Formula; Symmetry; Case; Theory; E_vac − E_F [eV]
Rh4InSn6; I-42m; (001) surface, 14.5 Å film; HISS; 4.80